At the HSE06 level, InSSe2Y (Cc, No. 9) (remark: doubtful: it includes the strain energy of another functional's geometry) shows an energy of mixing from YInSe3 and YInS3 in the R3c structure of 0.331 meV/atom.